First-principles data

When the reaction Ru(dmbd)(CO)3* → Ru(CO)3* + dmbd* on Ru(0001) precovered with 7.5 O per nm² (1.59 nm² cell, dmbd: 2,3-dimethylbutadiene) is calculated with r2SCAN+rVV10//rev-vdW-DF2 (remark: the same calculation in rev-vdW-DF2 missed its lab check on clean surfaces' barriers; an adsorbed state may be short-lived; a lower path may have been missed; only an estimate, as no saddle converged), the E_TS − E_IS, with the adsorbed reactant as initial state is 1.90 eV.